Calculated properties

the 180° domain wall on (100) in polar orthorhombic (Pca21) ZrO2 (with the tetragonal pattern reversed and the polar layers in register, at -3% biaxial strain across the polar axis) was studied in HSE06 on r2SCAN+rVV10 geometries (remark: not checked against measurements), where its domain wall energy equals 130.4 mJ/m² and its activation energy for concerted one-step motion of the full wall with oxygen crossing the cation plane equals 45.4 mJ/m².

the 180° domain wall on (010) in polar orthorhombic (Pca21) Hf0.5Zr0.5O2 (with the tetragonal pattern reversed and the polar layers in register, which is locally Pbca, cations ordered in planes that alternate along c) was studied in RPA@r2SCAN on r2SCAN+rVV10 geometries (remark: not checked against measurements; in a short cell, with convergence untested), where its domain wall energy equals -33 mJ/m² and its wall-migration barrier for the entire wall advancing one step, each O staying in its own cation tetrahedron equals 524.0 mJ/m².

Within r²SCAN, the 180° domain wall on (010) in polar orthorhombic (Pca21) HfO2 (with the tetragonal pattern reversed and the polar layers in register, which is locally Pbca, strained across the polar axis by 0% along a and +1.5% along b) (remark: not checked against measurements) is found to have a domain wall energy of -12.5 mJ/m², a wall-migration barrier for the entire wall advancing one step, each O staying in its own cation tetrahedron of 592.9 mJ/m² and a polarisation jump ΔP across the wall, oxygen not leaving its cation tetrahedron of 99.7 μC/cm2.